Computed values

| Formula | Space group | Case | Theory | Remark | Result |
|---|---|---|---|---|---|
| Q³ α-cristobalite SiO2(101) surface (4.9 SiOH nm⁻²) | - | gain peak (mostly the C-H stretch of CH bonded to two C and Ru; the lower in wavenumber of 2 such) in the infrared difference spectrum (after less before, reacting groups only, field normal to the surface, 20 cm-1 line width) of the step O-H* + Ru(EtCp)(dmpd) → O-Ru(EtCp)* + Hdmpd (dmpd = 2,4-dimethylpentadienyl), cell area 1.6 nm² | r²SCAN+rVV10 | such values missed their lab check in r2SCAN+rVV10; the product may have lower forms | harmonic wavenumber 3194 cm-1 |
| H/Cu(111) with 4.6 H atoms nm⁻² adsorbed on the originally clean surface | - | 0.66 nm² surface cell | r²SCAN+rVV10 | from a provisional projection | mean H-Cu ICOHP (added H bonded to 3 Cu, in an hcp hollow) -1.30 eV; mean H-Cu bond order ICOBI (added H bonded to 3 Cu, in an hcp hollow) 0.17 |
| Si-terminated NbSi2(10-12) with an adsorbed I atom | - | - | optB88-vdW//rev-vdW-DF2 | the same calculation in rev-vdW-DF2 missed its lab check | adsorption energy (negative if bound) -2.77 eV; formation energy (against HI(g) and H2(g)) -1.69 eV |
| Pt | Fm-3m, no. 225 | type A step (close-packed edge, {100}-type riser) between (111) terraces, unreconstructed, monatomic step, from vicinal (557), terrace width 13.6 Å | LDA on rescaled PBEsol geometries | the same calculation in r2SCAN+rVV10 missed its lab check | step formation energy per period 390 meV; step formation energy per length 141.5 meV/Å |
| interstitial C near the interface of SiO2 on 4H-SiC(11-20) | - | 0.9 Å into the 4H-SiC from interface 1, bonded to 1 C + 2 Si at charge +2, bonded to 1 C + 3 Si at charge -2 | HSE | one site in one model; one charge is only metastable; a lower state of another sort isn't counted; the defect moves or rebonds away from this site; not converged with the cell's size; this method missed its lab check; includes rebonding | mass-weighted displacement ΔQ between the charge states (0/-2) 11.4 amu^½ Å |
| monoclinic HfO2 | P21/c, no. 14 | H_i defect, most stable geometry for each charge state | HSE | not checked against measurements | change in formation energy at a hydrostatic volume change of -1.5% (charge +1, Fermi level at the valence band top) 2 meV; change in formation energy at a hydrostatic volume change of +1.5% (charge +1, Fermi level at the valence band top) -26 meV; change in formation energy at -2% biaxial strain in the (001) plane (charge +1, Fermi level at the valence band top) 40 meV; change in formation energy at +2% biaxial strain in the (001) plane (charge +1, Fermi level at the valence band top) -72 meV; change in formation energy at -1% strain under uniaxial stress along [100] (charge +1, Fermi level at the valence band top) -23 meV; change in formation energy at +1% strain under uniaxial stress along [100] (charge +1, Fermi level at the valence band top) 16 meV |
| amorphous InGaZnO4 (a-InGaZnO4) | - | O atom (bonded to 2 In, 1 Ga and 1 Zn; 3.07 Å from the defect) at an O vacancy holding two H (charge +2; as one H on metal and a hydroxyl; the missing O was bonded to 1 Ga and 3 Zn; nearest metals Zn at 1.8 Å, Zn at 1.9 Å, Zn at 2.7 Å, Ga at 3.1 Å and In at 3.4 Å) | LAK on r²SCAN geometries | such values missed their lab check; a learned potential made the glass | quadrupole coupling C_Q of ¹⁷O -1.31 MHz |
| initially bare β-Si3N4(10-10) surface at an adsorbed Cl coverage of 6.0 nm⁻² | - | 1.32 nm² surface cell | r²SCAN+rVV10 | a rebuilt layer, which a real surface needn't reach | shift of the vacuum level from the unmodified surface (against the potential deep in the slab) 0.09 eV |
| bilayer α-In2Se3 with AcBbA BcCaB stacking (tetrahedral sides facing each other) | - | with +1% biaxial strain applied, stacking notation starts at the bottom, capitals mark anions | rev-vdW-DF2 with spin-orbit coupling | not checked against measurements; a layer's own planes slip at some shifts, so it may keep its form only by symmetry | valence band maximum relative to the vacuum above (at Γ) -6.499 eV; share of the valence band maximum on layer 1 from the bottom 2 %; share of the valence band maximum on layer 2 from the bottom 98 %; conduction band minimum relative to the vacuum above (at Γ) -6.070 eV; share of the conduction band minimum on layer 1 from the bottom 48 %; share of the conduction band minimum on layer 2 from the bottom 52 % |
| thermal ALD of Ir on Ir(111) from Ir(CH2CHCHCH2)Cp, then O3, then H2 | - | doses: 10 Pa for 2 s then 100 Pa for 10 s then 100 Pa for 10 s, with 5 s purges | a mean-field microkinetic model on optB88-vdW//rev-vdW-DF2 (worse than guessing on published processes) | this model missed its lab check; the model has no sink for the precursor's carbon, so any that stays limits growth; self-limited growth, with solid C favoured | net Ir growth per cycle (100 °C) 0.15 atoms/nm²; net Ir growth per cycle (200 °C) 0.32 atoms/nm² |
| SiOCH3 adsorbed on the Si-terminated TaSi2(10-12) surface | - | - | r²SCAN+rVV10//rev-vdW-DF2 | the same calculation in rev-vdW-DF2 missed its lab check | formation energy (against CH4(g), H2O(g), SiH4(g) and H2(g)) -0.32 eV |
| Ti | P63/mmc | in shear on (0001) along [2-1-10], other stresses relaxed | r²SCAN | in r2SCAN the structure is unstable, or nearly so, even before it's strained | volume change (at 1.4% shear strain) 0.0 %; volume change (at 3.5% shear strain) 0.0 %; volume change (at 7% shear strain) -0.1 %; volume change (at 10.5% shear strain) -0.1 %; volume change (at 14% shear strain) -0.2 %; volume change (at 17.5% shear strain) -0.3 % |
| 2H-MoS2 | - | H_i–H_i, 2H polytype, at the measured lattice, charge 0, Ci symmetry | HSE | - | bond length H-H (at the defect) 0.752 Å |
| surface reaction cyclo[CH2CH2CH2CH2CH2CH](ads) → cyclo[CH2CH2CH2CH2CHCH](ads) + H(ads) on Rh(211) | - | - | r²SCAN+rVV10//rev-vdW-DF2 | the same calculation in rev-vdW-DF2 missed its lab check; the slab's lower magnetic state isn't used | activation barrier from the adsorbed reactant 0.12 eV |
| AsGa | - | Mg_Ga defect, charge state -1 | GGA-PBEsol | - | distance from Mg to As (the 4 nearest As) 2.53 Å; stretching force constant between Mg and As (the 4 nearest As) 5.2 eV/Å² |
| the reaction CH3C(C)CH3* → CH3C(C)CH2* + H* on Si-terminated Mo5Si3(110) | - | - | RPBE//rev-vdW-DF2 | not checked against measurements | reaction energy (each species adsorbed separately) 0.14 eV |
| N at the Σ13 (431)[-111] symmetric tilt grain boundary in bcc Mo | - | one solute per 1.01 nm² of boundary area | RPBE | only its sign in r2SCAN was checked against measurements | Rice-Wang change in the work of separation per solute atom (negative if embrittling) (solute left where the cleavage finds it) -0.69 eV |
| tetragonal rutile O2Sn | - | C_O defect, charge -1, spin 1/2, about C2v symmetry, nucleus: O with 3 Sn at 2.03 to 2.10 Å, 3.0 Å from the atom with the most spin, mean of 4 alike | PBEsol on HSE06 geometries | - | isotropic ¹⁷O hyperfine coupling a -9.08 MHz; axial ¹⁷O hyperfine coupling b (A∥ = a + 2b) -2.68 MHz; quadrupole coupling eQVzz/h of ¹⁷O 6.26 MHz; net spin on the atom (in its Voronoi cell) 0.019 electrons |
| the reaction Ru(PhEt)(chd)* → Ru(chd)* + PhEt* on Ru(0001) | - | PhEt: ethylbenzene, chd: 1,3-cyclohexadiene | harmonic transition-state theory on rev-vdW-DF2 | this method missed its lab check on barriers; the path may rise further; only an estimate, as no saddle converged | log10 of the forward rate constant in s⁻¹ (200 °C) -0.3; log10 of the forward rate constant in s⁻¹ (300 °C) 2.2; log10 of the forward rate constant in s⁻¹ (400 °C) 3.9; log10 of the backward rate constant in s⁻¹ (300 °C, per site at unit coverages) -20.1; log10 of the reaction probability per collision from the gas (300 °C) 0.0 |
| gas-phase ion-pair formation e⁻ + GeH2Et → GeHEt⁺ + H⁻ + e⁻ | - | - | r²SCAN-D4//ωB97X-D3(BJ) | not checked against measurements | thermochemical threshold energy at 0 K 9.90 eV |
| layered hexagonal (held flat) GaN with Y on 33.3% of the cation sites | - | clamped to the wurtzite phase's (0001) plane at +3% biaxial strain, one quasi-random Ga32Y16N48 cell | GGA-PBEsol | not checked against measurements | energy relative to the wurtzite film 199.8 meV per formula unit |
| unsupported (001) nanosheet comprising 2 cationic layers of orthorhombic Pca21-Hf0.5Zr0.5O2 | - | polar c axis, alternating Hf/Zr layers, bare surfaces named for the polarization before relaxation | HSE06 on r²SCAN+rVV10 geometries | not checked against measurements; the film left that phase as it relaxed, and what it became depends on the search | excess energy per surface area (mean of both faces, relative to the crystal) 1.207 J/m²; energy relative to the bulk monoclinic (P21/c) phase 1063.0 meV per cation; vacuum level at the polarization's positive face minus that at its negative face 0.00 eV |
| unsupported (110) nanosheet comprising 4 cationic layers of orthorhombic Pca21-ZrO2 | - | polar c axis, bare surfaces | one-shot HSE06 on r²SCAN+rVV10 orbitals and geometries | not checked against measurements | surface energy (mean of both faces) 1.46 J/m²; energy relative to the bulk monoclinic (P21/c) phase 906.3 meV per cation; energy of the crystal that it was cut from relative to the bulk monoclinic (P21/c) phase 62.4 meV per cation |
| bare Si(100) in the p(2×2) buckled-dimer reconstruction | - | O atom (in ClMoO2; bonded to Mo) of the adsorbed product of the step MoO2Cl2 → MoO2Cl* + Cl*, surface concentration Γ = 0.85 nm⁻² | r²SCAN on r²SCAN+rVV10 geometries | the product may have lower forms; less sure, as electrons probably drifted into a level that the hole pulls down | Bader charge of O (with the core hole, counting its charge) -0.51 e; adsorbate's gain of Bader electrons with the core hole (which overstates the charge transfer) 0.63 |
| layered hexagonal (held flat) GaN with B on 8.33% of the cation sites | - | clamped to the wurtzite phase's (0001) plane at +2% biaxial strain, one quasi-random Ga44B4N48 cell | LDA | not checked against measurements | energy relative to the wurtzite film 425.3 meV per formula unit |
| loss of one O atom from adsorbed HCHO to the Co/Si-terminated CoSi(100) surface, leaving CH2* and O* | - | - | harmonic transition-state theory on r²SCAN+rVV10//rev-vdW-DF2 | the same calculation in rev-vdW-DF2 missed its lab check on barriers; the energy of spin polarization is rev-vdW-DF2's; the slab's lower magnetic state isn't used | log10 of the forward rate constant in s⁻¹ (200 °C) 5.8; log10 of the forward rate constant in s⁻¹ (300 °C) 7.1; log10 of the forward rate constant in s⁻¹ (400 °C) 8.0; log10 of the backward rate constant in s⁻¹ (300 °C, per site at unit coverages) 2.9; log10 of the reaction probability per collision from the gas (300 °C) 0.0 |
| gaseous GaH3(CO) | - | name: carbonyltrihydridogallium | ωB97M-V without VV10//ωB97X-D3(BJ) | - | dipole moment 1.82 D |
| amorphous In-Ga-Zn oxide (In:Ga:Zn = 1:3:6) | - | O atom (bonded to 1 In, 1 Ga and 1 Zn; 3.36 Å from the defect) at an O vacancy holding one H (charge -1; as H on metal; the missing O was bonded to 1 In, 2 Ga and 1 Zn; nearest metals Ga at 1.7 Å, Ga at 1.7 Å, Zn at 1.9 Å, In at 2.6 Å and Ga at 3.2 Å) | r²SCAN | such values missed their lab check; a learned potential made the glass; metals trap two of the electrons, and in HSE06 such forms are almost never as stable as charge +1 | quadrupole coupling C_Q of ¹⁷O 5.29 MHz; field-gradient asymmetry η 0.50 |
| Σ75 (7-51)[11-2] symmetric tilt grain boundary in CsCl-type RhAl | - | - | r²SCAN | not checked against measurements | work of separation 2.78 J/m² |
| BaGe3 | P63/mmc, no. 194 | geometry optimized at the r²SCAN level | HSE06 + Boltzmann transport with a constant relaxation time | the same calculation in r2SCAN missed its lab check on Hall coefficients for a constant mean free path; so anisotropic that a polycrystal's value can lie far from the mean | ordinary weak-field Hall coefficient at 295 K (negative if electron-like) (field along a) -0.671 ×10⁻¹⁰ m³/C; ordinary weak-field Hall coefficient at 295 K (negative if electron-like) (field along c) -23.8 ×10⁻¹⁰ m³/C; ordinary weak-field Hall coefficient at 295 K (negative if electron-like) (averaged over directions) -8.37 ×10⁻¹⁰ m³/C |
| Co at the coincidence interface of Cu(111) with Ta-terminated WC-type TaN(0001) | - | one solute atom per 0.66 nm², matched at 4:3 surface cells, rotated by 30°, TaN strained by -0.6% and -0.6% | GGA-PBEsol | the same calculation in r2SCAN missed its lab check; an idealized interface, with no sites tried inside the TaN; the conductor would break within itself first | Rice-Wang change in the work of separation per solute atom (negative if embrittling) (solute on the Cu fracture surface) 0.63 eV |
| isolated Co adatom on Co(0001) with 0.25 ML of In substituted into the surface layer | - | - | transition-state theory on r²SCAN+rVV10 with RPBE's prefactor | not checked against measurements; the adatom is metastable, as it's lower once it enters or rearranges the surface; the added element's arrangement is assumed; the prefactor is assumed, and may be tenfold off | rate per path of exchange with a surface atom (25 °C) 2.4e-11 s⁻¹; rate per path of exchange with a surface atom (100 °C) 1.1e-06 s⁻¹; rate per path of exchange with a surface atom (250 °C) 0.22 s⁻¹; rate per path of exchange with a surface atom (400 °C) 200 s⁻¹ |